## elementary step Ir(cyclo[C(CHCH<sub>3</sub>)CHCHCHCH])(CO)<sub>2</sub>(ads) → Ir(CO)<sub>2</sub>(ads) + cyclo[C(CHCH<sub>3</sub>)CHCHCHCH](ads) on the Ir(111) surface
harmonic transition-state theory on RPBE//rev-vdW-DF2 results
remark: an adsorbate's ring lies on the surface, and has nearly left its metal
log10 of the rate constant of the forward reaction in s⁻¹ at 200 °C: 6.1
log10 of the rate constant of the forward reaction in s⁻¹ at 300 °C: 7.3
log10 of the rate constant of the forward reaction in s⁻¹ at 400 °C: 8.2

## MoSi2 in I4/mmm, Hf migration by the vacancy mechanism, on Mo's site, paired with a vacancy of Mo, rich limits set by the pure elements or spontaneous vacancies, ignoring other compounds
optB86b-vdW on r²SCAN geometries results
remark: the same calculation in r2SCAN missed its lab check; may not be converged with the cell's size; an upper bound; diffusion in real samples may be far faster
activation energy for diffusion including vacancy formation in the molybdenum-rich limit: 9.31 eV
activation energy for diffusion including vacancy formation in the silicon-rich limit: 7.93 eV

## 4H-SiC, Ga-on-Si substitution complexed with an O-on-C substitution, 4H polytype, charge 0, spin 1/2, on the hexagonal site of Si and the quasi-cubic site of C, about C1 symmetry, nucleus: Si with 3 C at 1.85 Å, with the most spin
PBEsol on HSE06 geometries results
remark: the isotropic part lacks core polarization
²⁹Si isotropic hyperfine coupling constant: -151 MHz
²⁹Si anisotropic hyperfine parameter b (with A∥ = a + 2b): -44.5 MHz

## amorphous SiO2 with 1.4 free OH per nm², one impact of a neutral 50 eV Ar atom, incident at 75° from the normal, on a line that passes 1.09 Å from O 0.7 Å below the top and 0.87 Å from Si 1.7 Å below the top, slab at 0 K
r²SCAN molecular dynamics results
remark: not checked against measurements; the total energy wasn't well conserved; one trajectory, not a mean; a learned potential made the glass
kinetic energy of the reflected argon atom: 24.53 eV
E<sub>out</sub>/E<sub>in</sub> for reflected Ar: 49.1 %

## luzonite-type Ga<sub>0.75</sub>Al<sub>0.25</sub>As, P-on-Ga substitution, alloy with ordered site occupancies
HSE06 hybrid DFT results
remark: a charge may not be stable
lowest thermodynamically stable charge state: -1 e

## β-Si<sub>3</sub>N<sub>4</sub> in P6<sub>3</sub>/m, Rh at an interstitial site, charge -2, spin 1/2, about C3h symmetry, nucleus: Si with 4 N at 1.72 to 1.74 Å, 6.05 Å from the atom with the most spin, mean of 6 alike
r²SCAN on HSE06 geometries results
remark: this charge is never the stable one
site spin magnetisation (Voronoi-cell integration): 0.001 electrons

## amorphous indium gallium magnesium oxide (In:Ga:Mg = 1:1:1 in atomic ratio) with interstitial hydrogen
HSE06 (relaxed in HSE06) results
remark: a learned potential made the glass; not checked against measurements; the RPA puts such levels lower in energy; some of its traps are shallow in r2SCAN, and may ionise in a larger cell
site-to-site variation (standard deviation) of the +1/-1 defect level: 0.19 eV
transition energy E(+1/-1), standard deviation over sites, after any downhill jump in each charge state: 0.18 eV

## unsupported (011) nanosheet comprising 8 cationic layers of orthorhombic Pca21-Hf<sub>0.5</sub>Zr<sub>0.5</sub>O<sub>2</sub>, c polar axis, Hf and Zr ordered in alternate planes, -3% biaxial in-plane strain, 1 pairs of OH⁻ (positive face) and H⁺ (negative face) per 35 Å² cell
PBEsol on r²SCAN+rVV10 geometries results
remark: not checked against measurements; it may have no barrier to the lower form; only metastable
surface energy per unit area (mean of both faces, relative to the equally strained crystal and free H2O at 0 K): 1.04 J m⁻²
relative energy with respect to strain-free bulk monoclinic P21/c and gas-phase H<sub>2</sub>O at 0 K: 407.1 meV per cation

## AlHI<sub>2</sub> on the Al/Cu-terminated η2-CuAl(001) surface, with a the longest and b the shortest cell axis
detailed balance with unit sticking on rev-vdW-DF2 results
remark: this method missed its lab check on binding energies
log10 k<sub>des</sub>(200 °C) in s⁻¹: -6.2
log10 k<sub>des</sub>(300 °C) in s⁻¹: -2.1
log10 k<sub>des</sub>(400 °C) in s⁻¹: 0.8

## wurtzite AlN, Ga-on-Al substitution complexed with a vacant N site, total magnetic moment 0 μB for q = -1 and 1 μB for q = -2, metastable configuration at q = -1
HSE06 hybrid DFT results
remark: a lower electronic state was found; such energies were too low in their lab check
vertical defect-to-conduction-band transition energy, initial charge -2: 1.24 eV
vertical emission energy for radiative capture of a hole by the defect in charge state -2: 4.35 eV

## heavily doped InGaZnO<sub>4</sub> (R3m) in which 1.4×10²¹ phosphorus atoms per cm³ replace 11.1% of the zinc atoms, crystal with separate Ga and Zn layers, neutral dopants in a periodic supercell, undoped r2SCAN lattice parameters, C<sub>s</sub> site symmetry, without SOC
LAK on r²SCAN geometries results
remark: not checked against measurements; the host is distorted throughout the cell; another form is close in energy, and other methods may prefer it; the valence band edge is ill-defined
E<sub>v</sub>(doped) − E<sub>v</sub>(undoped) for the lowest sublevel of the split edge: -0.259 eV
lowest-sublevel spectral weight of the split valence band edge E<sub>v</sub>: 16 %
shift caused by doping in the second lowest of the levels split from the top of the valence band: 0.034 eV
SW of the 2nd-lowest VBM sublevel: 21 %
shift upon doping of the third-lowest split VB-edge level: 0.216 eV
share of spectral weight in the third-lowest sublevel of the split VBM: 15 %

## low-density a-InGaZnO<sub>4</sub> (ρ = 4.75 g/cm³), O atom (neighbours Zn at 1.90 Å (which has 2 O), Zn at 1.99 Å (4 O), In at 2.21 Å (6 O); 2.29 Å from the defect) at an O vacancy holding one H (charge 0; as H on metal; the missing O was bonded to 1 In and 3 Zn; nearest metals Zn at 1.8 Å, Zn at 1.9 Å, In at 2.1 Å, Zn at 2.3 Å and Zn at 3.4 Å)
HSE06 on r²SCAN geometries results
remark: not checked against measurements; a learned potential made the glass; this form is never the stable one in HSE06
Fermi contact coupling A<sub>iso</sub> of ¹⁷O: -50.8 MHz
¹⁷O hyperfine coupling A<sub>xx</sub> (smallest-magnitude principal value): -37.6 MHz
¹⁷O hyperfine tensor eigenvalue of second-largest magnitude: -38.4 MHz
¹⁷O hyperfine tensor eigenvalue of greatest magnitude: -76.4 MHz

## surface decomposition of CH<sub>3</sub>C(CH<sub>3</sub>)CH<sub>3</sub>* to CH<sub>3</sub>C(CH<sub>2</sub>)CH<sub>3</sub>* + H* on the Al termination of NiAl(100)
RPBE//rev-vdW-DF2 results
transition-state energy relative to the adsorbed reactant: 1.20 eV

## CO on the clean W-terminated WC(0001) surface, molecularly adsorbed at 1.14 per nm²
RPBE results
remark: the same calculation in r2SCAN+rVV10 missed its lab check
E<sub>ads</sub> (negative for stable adsorption): -1.20 eV

## amorphous indium gallium zinc oxide (In:Ga:Zn = 1:2:1 in atomic ratio) with interstitial oxygen, mean across sites
HISS results
remark: a learned potential made the glass; not checked against measurements; it may sooner change its charge at some sites; a lower hop is often missed
lowest single-hop barrier (charge -2, the spare oxide ion moves on): 1.01 eV

## short-circuited Cr(110)/Hf<sub>0.5</sub>Zr<sub>0.5</sub>O<sub>2</sub>(001)/Cr(110) capacitor with a polar Pca2_1 film, 8 cation planes thick, ordered alloy, bcc Cr strained to fit the film, abrupt single-domain model, polarization counted from cubic fluorite, polarized from bottom to top, with one O moved from the film's outermost layer into the electrode at the top interface, one per 79 Å², neutral cell
r²SCAN+rVV10 results
remark: not checked against measurements; the electrode is strained by up to 5.4%
distance from the removed atom's site to the nearest zirconium after ionic relaxation: 2.08 Å
distance from the removed atom's site to the nearest oxygen after ionic relaxation: 2.58 Å
distance from the removed atom's site to the nearest hafnium after ionic relaxation: 2.01 Å
distance from the removed atom's site to the nearest chromium after ionic relaxation: 1.99 Å
relaxed distance from the displaced O to its nearest Cr neighbor: 1.87 Å